Computed values

At the GGA-PBEsol level, As substituting for Se in CdHg2SeTe2 in P3m1 (1 in 4) shows a computed HOMO-LUMO gap of 0.000 eV.

At the LDA level, a nitrogen-for-oxygen substitution (N_O) in montroydite (HgO) in Pnma (1 in 16) shows a computed HOMO-LUMO gap of 0.364 eV.